First-principles data

wurtzite Ga<sub>0.75</sub>Sc<sub>0.25</sub>N containing 12.5 at.% lanthanum relative to total cations, fully relaxed, single Ga<sub>30</sub>Sc<sub>12</sub>La<sub>6</sub>N<sub>48</sub> SQS, single domain / DFT-PBEsol (remark: not checked against measurements) / piezoelectric tensor component e<sub>33</sub>: 1.96 C/m2 / piezoelectric tensor component e<sub>31</sub>: -0.60 C/m2 / piezoelectric tensor component e<sub>15</sub>: -0.37 C/m2 / piezoelectric stress constant e<sub>31</sub>,f of a clamped thin film: -1.67 C/m2
a shorted capacitor of tetragonal (P4mm) BaTiO3 (001) between SrO-ended SrRuO3(001) electrodes, 25 cation planes thick, ending in TiO2, cubic perovskite SrRuO3 strained to fit the film, abrupt single-domain model, planes counted from the interface that the polarization points away from / r²SCAN+rVV10 (remark: not checked against measurements) / out-of-plane polar offset Δz(cation–anion) at cation plane 19: 0.11 Å / out-of-plane polar offset Δz(cation–anion) at cation plane 20: 0.09 Å / out-of-plane polar offset Δz(cation–anion) at cation plane 21: 0.11 Å / out-of-plane polar offset Δz(cation–anion) at cation plane 22: 0.09 Å / out-of-plane polar offset Δz(cation–anion) at cation plane 23: 0.11 Å / out-of-plane polar offset Δz(cation–anion) at cation plane 24: 0.10 Å
a 3-atom W cluster on monolayer WSe2, unreacted with the surface / rev-vdW-DF2 (remark: the same calculation in r2SCAN+rVV10 missed its lab check) / energy of the heaped or upright form less the flat-lying form: 0.14 eV
reaction TiF4* + SiH3* → TiF3* + SiH3F* on Si-terminated C49-TiSi2(021) (axes a < c < b) / optB88-vdW//rev-vdW-DF2 (remark: the same calculation in rev-vdW-DF2 missed its lab check; only an estimate, as no saddle converged; further bonds break past the saddle) / energy barrier measured from the isolated adsorbed reactants: 0.53 eV
Sc-substituted GaN in the layered hexagonal phase, kept flat, with Sc at 29.2% cation-site occupancy, stress-free, Ga<sub>34</sub>Sc<sub>14</sub>N<sub>48</sub> SQS supercell, one configuration / r²SCAN+rVV10 / effective number of nearest neighbors of Ga: 4.0 / mean bond distance of Ga to its bonded neighbours: 1.993 Å / effective number of nearest neighbors of Sc: 4.7 / mean bond distance of Sc to its bonded neighbours: 2.122 Å / effective number of nearest neighbors of N: 4.1 / mean bond distance of N to its bonded neighbours: 2.027 Å
Cl on O's site in amorphous In-Ga-Zn oxide (In:Ga:Zn = 1:1:2), charge -1, as a chloride ion, with two electrons trapped near it, with Cl bonded to Zn at 2.42 Å, Zn at 2.53 Å, In at 2.67 Å / DFT-r2SCAN (remark: a learned potential made the glass; in a larger cell the conduction band may take its electrons) / highest harmonic vibrational frequency of the defect atoms (host fixed): 240 cm^-1 / Bader partial charge on that chlorine: -0.67 e
non-crystalline InGaZnO<sub>4</sub>, O atom (neighbours Zn at 2.02 Å (which has 4 O), Zn at 2.04 Å (4 O), In at 2.06 Å (5 O), In at 2.16 Å (6 O)), defect-free quenched configuration #4, spectral broadening 1 eV, measured ZnO peak used as the energy calibration standard / r²SCAN with a full core hole (remark: such values missed their lab check; a learned potential made the glass) / oxygen K-edge photoabsorption onset (defined by σ reaching 0.25 Mb): 531.85 eV / O K-edge XAS centroid (528–548 eV): 538.61 eV / O K-edge XANES peak energy (peak 1 of 3): 535.1 eV / O K-edge absorption peak energy (2nd of 3 peaks): 538.0 eV / O K-edge photoabsorption peak location (no. 3 of 3): 539.8 eV
reaction AlCpCl2* → AlCpCl* + Cl* on Al-terminated γ-TiAl(110) / RPBE//rev-vdW-DF2 (remark: this method puts whole depositions too far uphill) / reaction energy at infinite separation of the adsorbed species: 0.07 eV
F-terminated Si(100)-(2×1) (one F per dimer atom), C atom (in C4H10Ga; bonded to 3 H and C; one of 2 alike) of reacted GaEt3 (split into C4H10FGa (with F from the slab, with no bond to the surface) and C2H5 (on Si)), areal coverage of 0.85 per square nanometer / r²SCAN ΔSCF on r²SCAN+rVV10 geometries (remark: not checked against measurements; other products may be lower) / BE(C 1s) − BE(C 1s of C bonded to 3 H and C in gaseous GaEt3): 0.22 eV / initial-state part of the C 1s shift (relative to C bonded to 3 H and C in gaseous GaEt3): 1.35 eV / final-state (screening) part of the C 1s shift (relative to C bonded to 3 H and C in gaseous GaEt3): -1.13 eV
4H-SiC in P63mc, Zr on C's site, 4H polytype, quasi-cubic (k) C site, charge +2, Zr relaxed off the site, no free-carrier scattering, 1e20 defects/cm³, averaged over directions / PBEsol (partly with r²SCAN force constants) + T-matrix and Boltzmann transport (remark: the same calculation in r2SCAN missed its lab check on dopants that give free carriers; the defect's scattering is probably a little low; from a small supercell, whose images affect the defect strongly) / k<sub>L</sub> (T = 300 K, boundary scattering length 20 nm): 19.4 W/m·K / k<sub>L</sub> (T = 300 K, boundary scattering length 100 nm): 34.0 W/m·K / k<sub>L</sub> (T = 300 K, boundary scattering length 1000 nm): 50.5 W/m·K
zinc-blende GeSi in #216, selenium on the germanium site, chemical potentials referenced to the elemental phases / DFT-HSE06 (remark: not checked against measurements) / defect formation energy at mid-gap: 1.65 eV / most stable charge state with the Fermi level at midgap: 1 e / energy of formation for net charge +2 with the electron chemical potential at the VBM: 0.69 eV / energy of formation for net charge +1 with the electron chemical potential at the VBM: 1.10 eV / energy of formation for net charge 0 with the electron chemical potential at the VBM: 1.88 eV
amorphous 2:1:1 indium-gallium-zinc oxide, O atom (bonded to 2 In and 1 Ga; 2.11 Å from the defect) at interstitial H (charge -1; as a hydroxyl; nearest metals Zn at 2.4 Å, Ga at 2.9 Å, In at 2.9 Å, In at 2.9 Å and In at 3.0 Å) / DFT-r2SCAN (remark: not checked against measurements; a learned potential made the glass; it may ionize in a larger cell; metals trap two of the electrons, and in HSE06 such forms are almost never as stable as charge +1; without the cell's charged background, about 0.2 eV higher per unit of positive charge; with the core hole its sign may differ) / O 1s binding energy shift without final-state effects, relative to the O average in the defect-free film: -0.26 eV / initial-state chemical shift of the O 1s XPS binding energy from the same atom's defect-free value: 0.03 eV